[harmonic transition-state theory on rev-vdW-DF2] Si2H6* → 2 SiH3* on Si-terminated CoSi2(111) (remark: this method missed its lab check on barriers): log10 of the backward rate constant in s⁻¹ (300 °C, per site at unit coverages) = -6.9, log10 of the reaction probability per collision from the gas (300 °C) = -7.3
[harmonic transition-state theory on rev-vdW-DF2] loss of one I atom from adsorbed SiH2I2 to the surface, forming SiH2I* and I*, on Si-terminated TiSi2 (C54) (111) (remark: this method missed its lab check on barriers; it probably has a faster way to split): log10 of the backward rate constant in s⁻¹ (300 °C, per site at unit coverages) = 1.0, log10 of the reaction probability per collision from the gas (300 °C) = -2.9
[harmonic transition-state theory on RPBE//rev-vdW-DF2] the reaction TaCl4* → TaCl3* + Cl* on Al-terminated Al3Ta(110): log10 of the backward rate constant in s⁻¹ (300 °C, per site at unit coverages) = 7.7
[harmonic transition-state theory on rev-vdW-DF2] elementary step CHOH* → CH* + OH* on Si-terminated PtSi(011) (b < a < c setting) (remark: this method missed its lab check on barriers; the surface itself rearranges): log10 of the backward rate constant in s⁻¹ (300 °C, per site at unit coverages) = -2.9
[harmonic transition-state theory on r2SCAN+rVV10//rev-vdW-DF2] step in which adsorbed W(CO)6 and adsorbed O react to give adsorbed W(CO)5 and adsorbed CO2 on W(110) (remark: the same calculation in rev-vdW-DF2 missed its lab check on barriers; DFT didn't follow the whole path): log10 of the backward rate constant in s⁻¹ (300 °C, per site at unit coverages) = -28.5
[harmonic transition-state theory on rev-vdW-DF2] elementary step Al(C2H5)3I(ads) + Cu(ads) → Al(C2H5)2I(ads) + Cu(C2H5)(ads) on θ-CuAl2(001) with Al termination (remark: this method missed its lab check on barriers; the saddle is only one stage's, and another may be higher; DFT didn't follow the whole path; further bonds break past the saddle): log10 of the backward rate constant in s⁻¹ (300 °C, per site at unit coverages) = 2.3
[harmonic transition-state theory on optB88-vdW//rev-vdW-DF2] the reaction MoHCp2* → MoH(Cp)* + (Cp)* on Si-terminated hexagonal MoSi2(10-11) (remark: the same calculation in rev-vdW-DF2 missed its lab check on barriers; a stray imaginary mode, so a lower structure may lie near; the surface itself rearranges; no saddle was found on the path): log10 of the backward rate constant in s⁻¹ (300 °C, per site at unit coverages) = 4.5
[harmonic transition-state theory on RPBE//rev-vdW-DF2] reaction O2* → 2 O* on Ru/Si-terminated CsCl-type RuSi(110) precovered with 13.4 O per nm², 0.97 nm² cell (remark: the surface itself rearranges; the layer rearranges into a lower form than its reference; the layer has a lower arrangement that the search missed; the layer rearranges into a higher form than its reference, and a lower one may exist; may include a further rebuilding of the surface; the path may rise further; only an estimate, as no saddle converged): log10 of the backward rate constant in s⁻¹ (300 °C, per site at unit coverages) = -12.3
[harmonic transition-state theory on r2SCAN+rVV10//rev-vdW-DF2] reaction TaH* + H* → Ta* + H2* on Si-terminated TaSi2(10-12) (remark: the same calculation in rev-vdW-DF2 missed its lab check on barriers): log10 of the backward rate constant in s⁻¹ (300 °C, per site at unit coverages) = 7.4
[harmonic transition-state theory on rev-vdW-DF2] decomposition of HCOOH* to HCOO* + H* over Rh(111) in the presence of coadsorbed cyclopentadienyl (Cp) at 1.9 nm⁻², 1.57 nm² cell (remark: this method missed its lab check on clean surfaces' barriers): log10 of the backward rate constant in s⁻¹ (300 °C, per site at unit coverages) = 5.6
[harmonic transition-state theory on rev-vdW-DF2] the reaction SiH2Cl2* → SiHCl2* + H* on Ni(111) (remark: this method missed its lab check on barriers; it probably has a faster way to split; no saddle, as the path falls straight to the products; a reactant or product has no intact minimum): log10 of the backward rate constant in s⁻¹ (300 °C, per site at unit coverages) = 9.9
[harmonic transition-state theory on optB88-vdW//rev-vdW-DF2] SiH3OC(CH3)(CHC(CH3)(O))(ads) → SiH2OC(CH3)(CHC(CH3)(O))(ads) + H(ads) on Ru(10-15) (remark: the same calculation in rev-vdW-DF2 missed its lab check on barriers; it probably has a faster way to split; no saddle, as the path falls straight to the products; a reactant or product has no intact minimum): log10 of the backward rate constant in s⁻¹ (300 °C, per site at unit coverages) = -13.2